First-principles data

## tetragonal PdHg(110)/monoclinic Al<sub>2</sub>O<sub>3</sub>(100)
r2SCAN+rVV10 results
shortest distance across: 2.84 Å
interface dipole: 0.595 eV

## orthorhombic TiSi(210)/cubic LaH<sub>2</sub>(111)
r2SCAN+rVV10 results
work of separation: 1.80 J/m²
shortest distance across: 1.85 Å
contact potential: 1.86 eV

## tetragonal CuAl<sub>2</sub>(110)/tetragonal InGaAs<sub>2</sub>(100) [zincblende (110)]
r2SCAN+rVV10 with HSE06 band edges results
remark: this method failed a lab check: a barrier's change between two metals on one substrate
electron barrier: 0.298 eV
hole barrier: 0.261 eV

## cubic GaAs(110) covered by rhombohedral KLaTe<sub>2</sub>(10-14)
r2SCAN+rVV10 with HSE06 band edges results
valence offset (film less substrate): -0.516 eV
conduction offset (film less substrate): 0.137 eV